Calculated properties

## Nb5WPtAl (space group Pmm2, No. 25)
hybrid DFT (HSE06) results
remark: doubtful: it includes the strain energy of another functional's geometry
ΔEf: -0.32 eV atom⁻¹

## Y3PdAg2 (space group P-3m1, No. 164)
DFT (r2SCAN) results
ΔEf: -0.52 eV atom⁻¹